{"compound": "Ba2ZnTeO6", "space_group": "Fm-3m, No. 225", "method": "r²SCAN with the gap of HSE06, with independent particles", "extinction coefficient k of the film at 532 nm": 0.00, "real part of the film's complex refractive index at 532 nm": 2.07}
{"compound": "Sr2Bi4Ti5O18", "space_group": "P1", "method": "r²SCAN with the gap of HSE06, with independent particles", "extinction coefficient k of the film at 532 nm": 0.00, "real part of the film's complex refractive index at 532 nm": 2.35}
{"compound": "CaCd7O8", "space_group": "P-6m2, No. 187", "method": "r²SCAN with the gap of HSE06, with independent particles", "extinction coefficient k of the film at 532 nm": 0.29, "real part of the film's complex refractive index at 532 nm": 2.29}
{"compound": "PbTi3O7", "space_group": "P2_1/m, No. 11", "method": "r²SCAN with the gap of HSE06, with independent particles", "extinction coefficient k of the film at 532 nm": 0.00, "real part of the film's complex refractive index at 532 nm": 2.43}
{"compound": "BaAu2O4", "space_group": "I4_1/a, No. 88", "method": "r²SCAN with the gap of HSE06, with independent particles", "extinction coefficient k of the film at 532 nm": 0.00, "real part of the film's complex refractive index at 532 nm": 2.43}
{"compound": "Ruddlesden–Popper K2La2Ti3O10", "method": "r²SCAN with the gap of HSE06, with independent particles", "extinction coefficient k of the film at 532 nm": 0.00, "real part of the film's complex refractive index at 532 nm": 2.17}
{"compound": "YTiSbO6", "space_group": "Pna21", "method": "r²SCAN with the gap of HSE06, with independent particles", "extinction coefficient k of the film at 532 nm": 0.00, "real part of the film's complex refractive index at 532 nm": 2.12}
{"compound": "MgBe2Se3", "space_group": "Cc, No. 9", "method": "r²SCAN with the gap of HSE06, with independent particles", "extinction coefficient k of the film at 532 nm": 0.00, "real part of the film's complex refractive index at 532 nm": 2.37}
{"compound": "BaBi2Nb2O9", "space_group": "I4/mmm", "method": "r²SCAN with the gap of HSE06, with independent particles", "extinction coefficient k of the film at 532 nm": 0.00, "real part of the film's complex refractive index at 532 nm": 2.44}
{"compound": "ferroelectric LiTaO3", "method": "r²SCAN with the gap of HSE06, with independent particles", "extinction coefficient k of the film at 532 nm": 0.00, "real part of the film's complex refractive index at 532 nm": 2.14}
{"compound": "CaTi5O11", "space_group": "Pnma", "method": "r²SCAN with the gap of HSE06, with independent particles", "extinction coefficient k of the film at 532 nm": 0.00, "real part of the film's complex refractive index at 532 nm": 2.25}
{"compound": "K2GeSe3", "space_group": "P-1, No. 2", "method": "r²SCAN with the gap of HSE06, with independent particles", "extinction coefficient k of the film at 532 nm": 0.00, "real part of the film's complex refractive index at 532 nm": 2.25}
{"compound": "BaZnO2", "space_group": "P3_121, No. 152", "method": "r²SCAN with the gap of HSE06, with independent particles", "extinction coefficient k of the film at 532 nm": 0.00, "real part of the film's complex refractive index at 532 nm": 1.96}
{"compound": "MgTeO4", "space_group": "P2/c, No. 13", "method": "r²SCAN with the gap of HSE06, with independent particles", "extinction coefficient k of the film at 532 nm": 0.00, "real part of the film's complex refractive index at 532 nm": 1.90}
{"compound": "Ba2ZnSi2O7", "space_group": "C2/c, No. 15", "method": "r²SCAN with the gap of HSE06, with independent particles", "extinction coefficient k of the film at 532 nm": 0.00, "real part of the film's complex refractive index at 532 nm": 1.72}
{"compound": "orthorhombic CaTiO3", "space_group": "Pnma, No. 62", "method": "r²SCAN with the gap of HSE06, with independent particles", "extinction coefficient k of the film at 532 nm": 0.00, "real part of the film's complex refractive index at 532 nm": 2.34}
{"compound": "Li2ZrN2", "space_group": "P-3m1, No. 164", "method": "r²SCAN with the gap of HSE06, with independent particles", "extinction coefficient k of the film at 532 nm": 0.00, "real part of the film's complex refractive index at 532 nm": 2.72}
{"compound": "tetragonal SrSnO3", "space_group": "I4/mcm", "method": "r²SCAN with the gap of HSE06, with independent particles", "extinction coefficient k of the film at 532 nm": 0.00, "real part of the film's complex refractive index at 532 nm": 1.96}
{"compound": "CaSnO3", "space_group": "I4/mcm", "method": "r²SCAN with the gap of HSE06, with independent particles", "extinction coefficient k of the film at 532 nm": 0.00, "real part of the film's complex refractive index at 532 nm": 1.95}
{"compound": "In2TiO5", "space_group": "Pnma, No. 62", "method": "r²SCAN with the gap of HSE06, with independent particles", "extinction coefficient k of the film at 532 nm": 0.00, "real part of the film's complex refractive index at 532 nm": 2.21}
{"compound": "Li4TeO5", "space_group": "P-1, No. 2", "method": "r²SCAN with the gap of HSE06, with independent particles", "extinction coefficient k of the film at 532 nm": 0.00, "real part of the film's complex refractive index at 532 nm": 1.81}